Simulation summary

Al14Si3N18 (P3m1, No. 156) was studied in r²SCAN, where its shear elastic modulus equals 127 GPa and its Young's modulus E equals 315 GPa.
Within r²SCAN, LiAgZn4Al2O8 (P21/c) is found to have a shear elastic modulus of 42 GPa and a Young's modulus E of 115 GPa.
Within r²SCAN, the (110) surface of Zn4AsS2Cl (I-4) is found to have a surface energy σ of 0.73 J m⁻².
Within r²SCAN, Bi2Zr10CaSrN5 (Imm2, No. 44) is found to have a density of 6.83 g/cm^3, a decomposition energy ΔEd (compound minus competing phases) of 37 meV atom⁻¹, an energy of cohesion of 5.97 eV per atom and a density of states at the Fermi level of 0.46 per eV per atom.
Within r²SCAN, MoNa7K8C16 (Pm, No. 6) is found to have a density of 2.15 g/cm^3, a decomposition energy ΔEd (compound minus competing phases) of 243 meV atom⁻¹ and an energy of cohesion of 4.23 eV per atom.
Zr8Ge8Sb2AsTe5 (Cmm2, No. 35) was studied in r²SCAN, where its K0 equals 96 GPa.
AuBiTe (P3m1, No. 156) was studied in r2SCAN+D4, where its total magnetic moment per atom equals 0.00 μB/atom.
Within r²SCAN, Hg2Hf2B3 (R-3m, No. 166) is found to have a formation energy of -0.70 eV per atom.
Within r2SCAN+rVV10, Mg3Mn(BF4)8 (P2/m) is found to have a formation energy of -3.24 eV per atom.
A (11-23) slab of SnGe2 (P-3m1, No. 164) was studied in r²SCAN, where its workfunction equals 4.22 eV.
Within r2SCAN+U, a (31-1) slab of WAlO4 (C2/m, No. 12) is found to have a surface energy σ of 1.54 J m⁻².
Within HSE06+D3, GaNHF (P-3m1, No. 164) is found to have a volume of 11.6 Å3/atom.
Within r2SCAN0, In7Sc7PbGeF48 (P1, No. 1) is found to have a total magnetic moment per atom of 0.00 μB/atom.
Within r2SCAN+rVV10, NaHoGe2Te4 (P21/m) (remark: 4f moments left out) is found to have a total magnetic moment per atom of 0.00 μB/atom.
GeSe (P213, No. 198) was studied in r²SCAN, where its shear elastic modulus equals 12.4 GPa and its Young's modulus E equals 29.3 GPa.
Pd2Co4CuTe12 (C2/m, No. 12) was studied in r2SCAN+rVV10, where its total magnetic moment per atom equals 0.00 μB/atom.
Pt2IrNi2 (R-3m, No. 166) (compare: mixture) was studied in RPBE against the same mixture relaxed again, where its RPBE energy relative to the mixture of competing phases equals 56 meV atom⁻¹.
tetragonal Fe3B (I-4, No. 82) was studied in r²SCAN, where its lowest formation energy of an AB + BA antisite defect pair equals 2.14 eV.
TaBa3F11 (Cmc21, No. 36) was studied in a learned potential, on a structure that the potential relaxed and DFT didn't, where its V_MLIP (MLIP-relaxed geometry, not DFT-relaxed) equals 15.22 Å3/atom, its MLIP formation energy (MLIP-relaxed structure, no DFT relaxation) equals -3.918 eV per atom and its ΔE_MLIP vs. competing phases (MLIP-relaxed, not DFT-relaxed) equals 24 meV atom⁻¹.
Cs2MgO2 (Ibam) was studied in HSE, where its theoretical band gap equals 3.50 eV.
Within r2SCAN+rVV10, Cs4TeO5 (I4, No. 79) is found to have a theoretical minimum direct energy gap of 2.51 eV.
YCsTe2 (R-3m, No. 166) was studied in HSE, where its theoretical minimum direct energy gap equals 2.78 eV and its theoretical Eg^SOC equals 1.71 eV.
Within the study of adsorption in HSE06+D4 (starting from r2SCAN's structures), the (52-70) surface of Zn12TiS13 (R3) (remark: on one of two sides that nearly tie) is found to have a HSE06+D4 adsorption energy of hydrogen of -0.18 eV.
PdCuSi2O6 (Pmna, No. 53) was studied in r2SCAN+U+rVV10, where its shear elastic modulus equals 33 GPa and its Young's modulus E equals 83 GPa.
Within learned potential, on a structure that it relaxed and DFT didn't, a (011) slab of SnTi3NiMgO10 (P2/m, No. 10) (slab: large) is found to have an E_ads of OH (MLIP energy and geometry, no DFT relaxation) of 1.27 eV.
Within HSE, Ba2IrNbO6 (P63mc) is found to have a total magnetic moment per atom of 0.00 μB/atom.
A (0001) slab of Ni7Th (P-3m1, No. 164) was studied in r²SCAN, where its surface energy σ equals 2.15 J m⁻².
A (130) slab of CuPt2B (Cmcm, No. 63) was studied in r²SCAN (remark: on (130), O next to B, H to Cu and Pt), where its EFS(H2O dissociation, adjacent fragments, r²SCAN) equals -1.61 eV.
Within r²SCAN, Ba2(O2)(OH)2 (P21/c) is found to have a self-trapping energy of the hole polaron of 1.09 eV, a depth of the in-gap state of the self-trapped hole of 2.38 eV and an O-site self-trapped hole (STH) level above the valence band edge of 2.38 eV.
Within r2SCAN+rVV10, Hf8Ge8Sb8H (Pmm2, No. 25) (without spin polarization) is found to have a volume of 19.8 Å3/atom.
GaRbSe2 (C2/c, No. 15) was studied in r²SCAN, where its total magnetic moment per atom equals 0.00 μB/atom.
Within r²SCAN, a (01-12) slab of GaCo3Mn2 (P-3m1, No. 164) is found to have a surface energy σ of 2.22 J m⁻².